Computed values

## pristine (-111) facet of m-HfO2, adsorbed product of the step Ti(OiPr)4 → Ti(OiPr)3* + OiPr*, coverage 0.76 per nm²
r²SCAN on r²SCAN+rVV10 geometries results
remark: the product may have lower forms
adsorption-induced vacuum level shift ΔE_vac (relative to the surface without adsorbate): -1.05 eV